DFT results

Task: estimate the WC result for Mo2Ag2CoAl3 (P4mm) (remark: doubtful: it includes the strain energy of another functional's geometry).
Answer: E_f 0.11 eV atom⁻¹

Q: What does PBEsol give for Sr4Zr3O10 (I4/mmm)?
A: The E_f is -3.30 eV atom⁻¹.

Task: estimate the LDA result for Cu2Co2In3Sn (Pmm2) (remark: doubtful: it includes the strain energy of another functional's geometry).
Answer: E_f 0.16 eV atom⁻¹

Q: What does r2SCAN give for BaPtTeO6 (P312)?
A: The E_f is -1.61 eV atom⁻¹.

Q: What does PBEsol give for Fe3Co4Ga (P4/mmm)?
A: The E_f is -0.12 eV atom⁻¹.

Q: What does r2SCAN give for Li2HgSnSSe3 (Cm)?
A: The E_f is -0.82 eV atom⁻¹.

Q: What does r2SCAN give for Co4Cu3 (R-3m)?
A: The E_f is 0.06 eV atom⁻¹.

Task: estimate the MACE-MPA-0 (machine-learned potential) result for CuBi2PtO6 (R3).
Answer: E_f -1.01 eV atom⁻¹

Task: estimate the rVV10 result for Sn2Se3 (R-3m).
Answer: E_f -0.37 eV atom⁻¹

Task: estimate the LDA result for InAl4N2As3 (R3m) (remark: doubtful: it includes the strain energy of another functional's geometry).
Answer: E_f -0.45 eV atom⁻¹

Q: What does LDA give for TiWMn4 (F-43m) (remark: doubtful: it includes the strain energy of another functional's geometry)?
A: The E_f is -0.20 eV atom⁻¹.

Q: What does PBEsol+D3(BJ) give for Ba2AuN (R3m) (remark: doubtful: it includes the strain energy of another functional's geometry)?
A: The E_f is -0.55 eV atom⁻¹.

Q: What does r2SCAN+D4 give for CsBe4Bi3 (P4/mmm)?
A: The E_f is 0.23 eV atom⁻¹.

Q: What does RPA@r2SCAN give for ordered Mg0.5Hg0.5S (P3m1)?
A: The E_f is -1.00 eV atom⁻¹.

Q: What does r2SCAN give for MnCo6 (C2/m) (remark: doubtful: it includes the strain energy of another functional's geometry)?
A: The E_f is 0.04 eV atom⁻¹.

Task: estimate the PBEsol result for Ca3FeRuS8 (R3m).
Answer: E_f -0.86 eV atom⁻¹